Computed values

Crystal  Case  Functional  Remark  Result
bilayer of WSSe (S-W-Se from the bottom) on WSSe (Se-W-S from the bottom) with its upper layer shifted 5/12 of the cell's long diagonal from AbA AbA stacking  at +4% biaxial strain, sites lettered from the bottom, anions in capitals, AbA BcB is at 1/3  r2SCAN+rVV10  not checked against measurements  energy relative to AbA BcB stacking 9.95 meV per unit cell; d_int (distance between the layers' facing atomic planes) 3.106 Å; potential step ΔV (upper minus lower vacuum) -47.9 mV
MoSSe (S-Mo-Se upward) atop MoSSe (Se-Mo-S upward) in the stacking halfway from AbA BcB to AbA CaC  biaxial strain ε = -4%, site order: bottom to top, uppercase = anion  RPA@PBEsol on r2SCAN+rVV10 geometries  not checked against measurements; sensitive to the layer spacing, which this method didn't relax  energy relative to AbA BcB stacking 12.52 meV per unit cell